| Compound | Space group | System | Method | Remark | Result |
|---|---|---|---|---|---|
| ordered Mg0.75Cd0.25Te | P-43m | Cu on the Mg site (CuMg), ordered phase of the alloy | r2SCAN+rVV10 | - | d_min(Cu–Te), q = +1 2.57 Å; off-center displacement of Cu (charge state +1) 0.07 Å; d_min(Cu–Te), q = 0 2.60 Å; off-center displacement of Cu (charge state 0) 0.00 Å; d_min(Cu–Te), q = -1 2.61 Å; off-center displacement of Cu (charge state -1) 0.01 Å |
| amorphous gallium-zinc oxide (1:5 Ga:Zn) | - | O atom (bonded to 4 Zn; 3.07 Å from the defect) at interstitial H (charge -1; as a hydroxyl; nearest metals Zn at 2.2 Å, Zn at 2.4 Å, Zn at 2.4 Å, Zn at 2.4 Å and Zn at 2.8 Å) | LAK on r2SCAN geometries | such values missed their lab check; a learned potential made the glass; it may ionize in a larger cell; metals trap two of the electrons, and in HSE06 such forms are almost never as stable as charge +1; includes a lasting rearrangement of the glass | C_Q(¹⁷O) -2.90 MHz |